Simulation summary

rev-vdW-DF2 run on α-cristobalite SiO2(101) with 4.9 single silanols per nm², band of the antisymmetric Si-O stretch of O bonded to two Si (one mode per cell) at the reacting site before the step O-SiMe3* + ZnEt2 → O-ZnEt* + SiMe3Et (earlier: SiMe3(NMe2) binds at O-H and loses NMe2 as HNMe2), 1.6 nm² cell (remark: not checked against measurements) finished: IR intensity per cell from the dynamic dipole normal to the surface = 310 km/mol
rev-vdW-DF2 run on otherwise clean Si(001)-(2×1) surface, band of the C-H stretch of CH bonded to three Si (one mode per cell) at the reacting site before the step Cl* + H* → HCl(g) (at the two atoms of one dimer (Si-Cl and C-H)), cell area 2.4 nm² (remark: not checked against measurements) finished: IR intensity per cell from the dynamic dipole normal to the surface = 0.0 km/mol
r2SCAN+rVV10 run on amorphous Si3N4 surface terminated with 4.3 NH2 and 4.3 NH groups per nm², band of the Si-N stretch of NH bonded to two Si (mixed with the Si-N stretch of NH2 bonded to Si; one mode per cell) at the reacting site before the step N-H* + Hf(NMe2)4 → N-Hf(NMe2)3* + HNMe2, cell area 1.2 nm² (remark: not checked against measurements; one small patch, and a learned potential made the glass) finished: IR intensity per cell from the dynamic dipole normal to the surface = 2.5 km/mol